First-principles data

r2SCAN predicts that Hf6Co2N in P21/c, no. 14 has a states at the Fermi level per eV per atom of its element (Hf 5d) of 0.76, a states at the Fermi level per eV per atom of its element (Co 3d) of 0.66 and a states at the Fermi level per eV per atom of its element (N 2p) of 0.061.
r2SCAN predicts that MgZr(SO4)3 in R3c has an electron mass (in the ab plane) of 5.0 m_e and an electron mass (along c) of 4.3 m_e.